Simulation summary

Calculations on the aqueous reaction of HF with SiF$_3$–NH$_2$ (a molecular model of silicon nitride) to cleave the Si–N linkage (3 further explicit waters, etchant at 1 mol/L, an alternative to the lowest path found, associative path) with r2SCAN-D4/SMD//B3LYP-D4 (remark: this method missed its lab check; a structure keeps a stray imaginary mode; ωB97M-V's Si-N barriers are far below those from measured etch rates) yield a ΔG‡ at 25 °C (maximum rise in G from the reactants or any prior minimum) of 67.9 kJ/mol. With LC-ωPBE-D3(BJ)/SMD//B3LYP-D4, we obtain for acid-mediated hydrolysis of the germanium–fluorine bond of the [GeF$_4$–F]⁻ ion by H$_3$O⁺ in aqueous medium (3 further explicit waters, etchant at 1 mol/L, associative path) (remark: this method missed its lab check) a ΔG‡ at 25 °C (maximum rise in G from the reactants or any prior minimum) of 63.0 kJ/mol and a log10 k (Eyring, per bond, k in s⁻¹, 25 °C, 1 M etchant) of 1.8. Calculations on the aqueous oxidation of the Ge-Si bond of Ge(SiH3)(OH)2-SiH3 (a cluster model of SiGe) by peracetic acid with HF (3 further explicit waters, etchant at 1 mol/L, its parts already together, multistep oxidation) with PBE0-D3(BJ)/SMD//B3LYP-D4 (remark: this method missed its lab check; ωB97M-V's barriers for Ge and SiGe are far above those from measured etch rates) yield a ΔG‡ at 25 °C (maximum rise in G from the reactants or any prior minimum) of 76.1 kJ/mol and a log₁₀(k$_{TST}$/s⁻¹) per bond (25 °C, [preassociated etchant] = 1 M) of -0.5. With ωB97M-V/C-PCM//B3LYP-D4, we obtain for the cleavage of the Si–Si bond in the Si cluster model SiHF$_2$-SiH$_3$ by aqueous F⁻ (3 further explicit waters, etchant at 1 mol/L, an alternative to the lowest path found, associative path) (remark: this method missed its lab check) a ΔG‡ at 25 °C (maximum rise in G from the reactants or any prior minimum) of 73.8 kJ/mol.